Simulation summary

Calculations on AlN in the P63mc structure containing 6.7×10²⁰ tellurium impurities per cubic centimeter on 1.39% of the nitrogen lattice positions (periodic array of neutral dopants, at the undoped r2SCAN lattice, site symmetry m, no spin-orbit coupling) with TASK on r2SCAN geometries (remark: not checked against measurements) yield a calculated average energy of the next-to-lowest majority-spin dopant-induced band in the gap, from the valence band edge of 4.34 eV, a calculated lower edge of the second-lowest majority-spin in-gap impurity band relative to the valence band maximum of 4.27 eV, a calculated second-lowest majority-spin in-gap impurity band, top above E_VBM of 4.37 eV, a fractional occupancy of the second-lowest impurity band in the band gap, majority spin of 100 %, a Te site projection of the second-lowest spin-majority in-gap defect band of 0.0 % and a contribution from atoms neighbouring the Te impurity to the second-lowest-lying majority-spin defect band in the gap of 25 %. With optB88-vdW on rev-vdW-DF2 geometries, we obtain for an ordered monolayer of the thiol C11H24OS (R-SH → RS* + ½ H2, R = 11-hydroxyundecyl) on bare Ag(111) (4.63 molecules per nm², 1 per cell) (remark: not checked against measurements; noisy by about 0.05 eV) a bare-surface work function Φ_0 of 4.80 eV. With r2SCAN + Kubo-Greenwood on PBEsol geometries, we obtain for random substitution of nickel by silver in NiSi (nickel silicide) (No. 62) (6.2 per 100 lattice sites, or 12% of the Ni sites, atoms at rest, averaged over directions) (remark: the extrapolation to zero broadening is over 20% unsure) a residual resistivity ρ_0 of 10.7 μΩ·cm and a residual electrical resistivity normalized by defect concentration of 1.7 μΩ cm per % of sites. Calculations on gaseous AlMe2(CH2SiMe3) (name: dimethyl(trimethylsilylmethyl)aluminium) with G0W0@ωB97X-D3(BJ)//ωB97X-D3(BJ) yield a binding energy of occupied level 1 counted down from the HOMO, degenerate levels counted once of 9.4 eV. With r2SCAN with half a core hole, we obtain for an O atom (neighbours Ga at 1.84 Å (which has 4 O), Zn at 1.90 Å (4 O), Zn at 1.96 Å (4 O)) in non-crystalline Ga-Zn oxide of metal composition Ga:Zn = 1:1 (defect-free, quenched sample 5, 1 eV broadening, energy scale calibrated to ZnO's measured peak) (remark: such values missed their lab check; a learned potential made the glass) an O K-edge absorption onset at a cross section of 0.25 Mb of 532.01 eV, an absorption-weighted mean photon energy ⟨E⟩ at the O K edge from 528 to 548 eV of 538.88 eV, an O K-edge XANES peak energy (peak 1 of 3) of 535.8 eV, an energy of the 2nd of 3 peaks in the O K-edge XANES of 537.5 eV and a hν at O K-edge XAS peak 3 of 3 of 546.5 eV. With HSE06//r2SCAN+rVV10, we obtain for the reaction HBr(g) → HBr(surface, split or whole) on hexagonal La2O3(0001) dosed from the pristine state to 1.7 adsorbed HBr per nm² (1.20 nm² cell) (remark: not checked against measurements) a mean energy of reaction for building up this coverage from zero of -2.04 eV and an average reaction energy from 0.8 per nm² to this coverage of -2.19 eV. With r2SCAN+rVV10, we obtain for the reaction 1/2 H2(g) → H(surface) on H-covered Rh(100) at a coverage of 0.9 H atoms/nm², starting from the clean surface (1.15 nm² cell) (remark: this method missed its lab check; its electronic state is in doubt) a mean energy of reaction for building up this coverage from zero of -0.64 eV. Calculations on the reaction O(surface) + 2 HCl(g) → 2 Cl(surface) + H2O(g) on initially clean rutile GeO2(110) with 0.9 O atoms per nm² each replaced by 2 Cl atoms (1.07 nm² cell) with RPBE//r2SCAN+rVV10 (remark: not checked against measurements; sensitive to the slab's thickness) yield a mean energy of reaction for building up this coverage from zero of -0.45 eV. Calculations on H loss from adsorbed SiHCl3 to give SiCl3* and H* on the Co/Si termination of CoSi(100) after preadsorption of 3.4 CH2CHCH2/nm² (1.17 nm² cell) with RPBE//rev-vdW-DF2 (remark: the layer rearranges into a higher form than its reference, and a lower one may exist; the clean surface's value is doubtful) yield a coverage-induced shift of the transition-state energy from its clean-surface value, both relative to the gas phase of 1.17 eV. With PBEsol ΔSCF on r2SCAN+rVV10 geometries, we obtain for a surface Si atom (bonded to H, O and 2 Si; 1.4 Å below the adsorbate-free surface's top heavy atom; one of 2 alike) beside reacted GeCl4 (split into Cl3Ge (on Si) and Cl (on Si)) on (2×1)-reconstructed Si(100) surface with one Si–OH and one Si–H per dimer, all Si–OH on the same side of the row (coverage 0.85 per nm²) (remark: its lab check passed, but had no case like this; the surface is metastable, as it has a lower form; includes a rearrangement of the slab; other products may be lower) an E_B(Si 2p3/2) (adsorbate-free surface E_vac = 0, calibrated to one experimental line) of 104.73 eV and a Si 2p3/2 CLS relative to the substrate component of 1.02 eV. With PBEsol, we obtain for the band of the symmetric Pt-C stretch of CH3 bonded to Pt (one mode per cell) at the reacting site after the step Pt(MeCp)Me3 → C9H15Pt* + H* (Pt(MeCp)Me3 dissociates at a C-H bond of the ring's methyl) on clean (0001) surface of ruthenium (1.0 nm² cell) (remark: the product may have lower forms) a mean bond length ⟨r⟩ of the stretching bonds of 2.033 Å. With HISS, we obtain for interstitial O near the interface of amorphous Al2O3 on amorphous InGaZnO4 (5.0 Å into the amorphous Al2O3 from interface 2, bonded to 2 Al + 1 O at charge 0, bonded to 3 Al at charge -2, Fermi level at the VBM of amorphous InGaZnO4, against O2 molecules) (remark: one site in one model; its depth differs with its charge; not checked against measurements) a defect formation energy in charge state -2 of 5.99 eV. With PBEsol ΔSCF on HSE06 geometries, we obtain for an Al atom (bonded to 1 F at 1.79 Å, 3 O at 1.83 to 1.90 Å and 1 As at 2.51 Å; bonded to the added F; 1.6 Å into the amorphous Al2O3 from the interface) at an As dangling bond (backed by two Ga and one In) with added F (charge -2; 0.7 Å into the amorphous Al2O3 from the interface) in a stack of Al2O3/In0.5Ga0.5As(110) interface (remark: atoms' shifts narrowly missed their lab check; one small model of the interface; the alloy is an ordered stand-in; the passivant doesn't stay bonded at the defect; the defect has rebonded away from its first site; the frozen core made Al's shifts 12% off in test molecules) an Al 2p binding energy shift with respect to the same atom without the defect of -1.13 eV, an initial-state contribution to the Al 2p core-level shift relative to the same atom without the defect of -0.89 eV and a final-state (screening) contribution to the Al 2p binding energy shift relative to the same atom in the defect-free structure of -0.24 eV. Calculations on interstitial O in a stack of amorphous HfO2 and amorphous SiO2 between TiN(001) electrodes with 1.7 more O per nm² (9.4 Å from the electrode's outer plane at interface 1 (with the amorphous HfO2) and 2.8 Å from the boundary between the oxides, in the amorphous HfO2, 8.6×10¹³ per cm²) with HSE06 (remark: one site in one model; includes another atom's leaving its site) yield a change in the electrode's Bader electron count caused by the defect of -0.96, a shortest bond length of the O atom, to Hf of 2.060 Å and a Q_Bader(O) of -1.39 e. With r2SCAN, we obtain for an O atom (bonded to 1 Ga and 3 Zn; 2.92 Å from the defect) at an O vacancy (charge +2; the missing O was bonded to 2 Ga and 1 Zn; nearest metals Zn at 2.1 Å, Ga at 2.4 Å, Zn at 2.9 Å, Ga at 2.9 Å and In at 3.1 Å) in amorphous InGaZnO4 (remark: not checked against measurements; a learned potential made the glass; without the cell's charged background, about 0.2 eV higher per unit of positive charge; with the core hole its sign may differ) an O 1s binding energy shift in the initial-state approximation, relative to the O mean in the pristine film of 0.76 eV and an O 1s BE shift (initial state only, same atom, defective minus pristine) of 0.16 eV. Calculations on a sulfur atom occupying a carbon lattice site paired with a titanium atom occupying a silicon lattice site in 4H-SiC (4H polytype, charge +1, Cs but nearly C3v symmetry) with PBEsol at r2SCAN's lattice yield an interatomic distance d_S–Si from the defect S, averaged over 3 adjacent Si atoms of 2.184 Å. Calculations on outdiffusion of atomic oxygen at the aluminum/iridium-terminated IrAl(110) surface (the most weakly bound atom of an adsorbed layer of 5.9 O atoms/nm² (3 per cell), with the others left on the surface, from its most stable site up to 2.15 Å deep to that on the surface) with BEEF-vdW on rescaled rev-vdW-DF2 geometries (remark: not checked against measurements; metastable, as a structure with another adatom moved lies lower; the saddle leads to a state with another adatom moved) yield an overall energy barrier without zero-point correction of 0.04 eV. Calculations on Nb in place of one N atom 4.3 Å below the TiN(100) surface (Nb relaxes off the site) with r2SCAN+rVV10 on rescaled rev-vdW-DF2 geometries (remark: the same calculation in rev-vdW-DF2 missed its lab check on pure metals) yield an E_f(Nb_N) with μ_Nb from bulk Nb and μ_N = E(NH3, g) − 3/2 E(H2) of 11.30 eV. Calculations on Ag replacing Cu at the (211) twin in θ-phase CuAl2 (1.36 solute atoms per nm²) with r2SCAN (remark: not checked against measurements; may include another fault beside the boundary) yield a segregation energy from the same sort of site in bulk CuAl2 (negative if bound) at the most stable site of -0.17 eV. Calculations on the ligand transfer O* + SOF2 → O-SOF* + F*, which hands F to a top In atom (originally bonded to 5 O) on clean In2O3(111) surface of the bixbyite phase (1.78 nm² cell) with r2SCAN+rVV10 (remark: not checked against measurements) yield an energy change from the separated reactants to the product of -0.92 eV. With PBEsol, we obtain for an individual Os atom on the (100) surface of Pd (remark: the same calculation in r2SCAN+rVV10 missed its lab check on barriers; the adatom is metastable, as it's lower once it enters or rearranges the surface) an activation energy for adatom hopping along the easiest direction of 1.535 eV and an activation energy for adatom exchange with a surface atom of 0.149 eV. With LDA, we obtain for a 5-layer stack of InSe in AbbA BccB CaaC AbbA CaaC stacking (sites lettered from the bottom, anions in capitals) (remark: not checked against measurements) a vdW gap d_vdW between layers 1 and 2 from the bottom (atomic plane to atomic plane) of 2.869 Å, a vdW gap d_vdW between layers 2 and 3 from the bottom (atomic plane to atomic plane) of 2.870 Å, a vdW gap d_vdW between layers 3 and 4 from the bottom (atomic plane to atomic plane) of 2.870 Å and a vdW gap d_vdW between layers 4 and 5 from the bottom (atomic plane to atomic plane) of 2.870 Å. With dielectric-dependent range-separated hybrid r2SCAN, we obtain for the F adatom on freestanding monolayer 2H-WS2 under 2% biaxial tensile strain (remark: such values missed their lab check) a charge-state transition level (+1/0) referenced to the VBM of 0.81 eV, a charge-state transition level (+1/0) under the CBM of 1.61 eV, a Fermi-level position of the +1/0 charge-state transition, with the vacuum level as zero of -5.51 eV, a charge-state transition level (0/-1) referenced to the VBM of 1.43 eV, a charge-state transition level (0/-1) under the CBM of 0.99 eV and a Fermi-level position of the 0/-1 charge-state transition, with the vacuum level as zero of -4.89 eV. Calculations on an O atom (bonded to 1 In and 2 Ga; 3.16 Å from the defect) at an O vacancy holding one H (charge -1; as H on metal; the missing O was bonded to 3 Ga; nearest metals Ga at 1.9 Å, Ga at 2.1 Å, Ga at 2.2 Å, Ga at 3.2 Å and Ga at 3.3 Å) in amorphous In-Ga oxide (In:Ga = 1:5) with HSE06 on r2SCAN geometries (remark: such values missed their lab check; a learned potential made the glass; metals trap two of the electrons, and in HSE06 such forms are almost never as stable as charge +1) yield a ¹⁷O C_Q of 4.84 MHz.